Calculated properties

formula; symmetry; system; theory; result
AlB2N2P; P3m1; -; BLYP; energy of formation -0.61 eV per atom
AsSe (arsenic monoselenide); P2_1/c; -2% uniaxial strain along [010]; MACE-MPA-0+D3(BJ) (machine-learned potential); "energy relative to the unstrained cell 0.696 meV/atom; uniaxial stress, positive in tension -0.404 GPa"